At the transition-state theory on r2SCAN+rVV10 level, the reaction HfCp(NMe2)3 → C11H22HfN3* + H* (by C-H scission; HfCp(NMe2)3 = (cyclopentadienyl)tris(dimethylamido)hafnium) at a full inhibitor layer of 3-hexyne (bound by hexyne → C6H9* + ½ H2; 3.4 per nm²), less one molecule per cell, on bare W(110) surface (10 Pa gas pressure, 1.48 nm² cell) (remark: not checked against measurements; assumes that the H is carried off; with estimated vibrations) shows a log10(net TOF / s⁻¹) at 150 °C, without competing reactions of -2.6, a log10(net TOF / s⁻¹) at 250 °C, without competing reactions of -3.4 and a log10(net TOF / s⁻¹) at 350 °C, without competing reactions of -4.0.
According to DFT-r2SCAN, W(i) in AlTiN2 [I41/amd] (ordered phase of the alloy) (remark: not checked against measurements; it pushes an atom of Al off its site) has a heat of solution of W from bulk tungsten of 10.84 eV.